Simulation summary

| compound | case | method | remark | result |
|---|---|---|---|---|
| slab model of the monoclinic HfO2 (-111) surface (P21/c, free-standing, 3 cation layers) | 44 Å² surface cell, 4 H2O added to each of the top and bottom faces | r2SCAN+rVV10 | not checked against measurements; some molecules are loosely bound and turn easily; sensitive to the arrangement of H | average nearest-neighbour bond length in cation plane 1 starting from the higher-vacuum-level face 2.134 Å; average nearest-neighbour bond length in cation plane 2 starting from the higher-vacuum-level face 2.125 Å; average nearest-neighbour bond length in cation plane 3 starting from the higher-vacuum-level face 2.132 Å |
| a free-standing (001) film of 5 cation layers cut from non-polar orthorhombic (Pbcn) ZrO2 | indexed on a 5.0 × 5.6 × 5.2 Å cell, bare | r2SCAN+rVV10 | not checked against measurements; the Pbcn crystal isn't quite a minimum | average nearest-neighbour bond length in cation plane 1 starting from the higher-vacuum-level face 2.082 Å; average nearest-neighbour bond length in cation plane 2 starting from the higher-vacuum-level face 2.132 Å; average nearest-neighbour bond length in cation plane 3 starting from the higher-vacuum-level face 2.129 Å; average nearest-neighbour bond length in cation plane 4 starting from the higher-vacuum-level face 2.099 Å; average nearest-neighbour bond length in cation plane 5 starting from the higher-vacuum-level face 2.032 Å |
| slab model of the monoclinic Hf0.5Zr0.5O2 (111) surface (P21/c, free-standing, 5 cation layers) | alternating Hf and Zr planes, 1 HCl adsorbed per 49 Å² cell on each surface | r2SCAN+rVV10 | not checked against measurements; sensitive to the arrangement of H | average nearest-neighbour bond length in cation plane 1 starting from the higher-vacuum-level face 2.139 Å; average nearest-neighbour bond length in cation plane 2 starting from the higher-vacuum-level face 2.128 Å; average nearest-neighbour bond length in cation plane 3 starting from the higher-vacuum-level face 2.132 Å; average nearest-neighbour bond length in cation plane 4 starting from the higher-vacuum-level face 2.129 Å; average nearest-neighbour bond length in cation plane 5 starting from the higher-vacuum-level face 2.136 Å |